[hybrid DFT (HSE06)] Ta3N5 (space group Cmcm): calculated VBM–CBM gap = 2.23 eV
[DFT (r2SCAN)] ordered Sn0.25Ge0.75Se0.5Te0.5 (space group Cm): calculated VBM–CBM gap = 0.49 eV
[DFT (r2SCAN)] tetragonal CdCu2GeSe4, uniaxial [100] strain of +0.8% (remark: doubtful: the gap is so narrow that the bands may be crossed or inverted): calculated VBM–CBM gap = 0.14 eV [experimental value: unstrained CdCu2GeSe4 (α, stannite type, I-42m): band gap 1.2 eV]
[hybrid DFT (HSE06)] MoSi4TaV2 (space group Pmm2): calculated VBM–CBM gap = 0.00 eV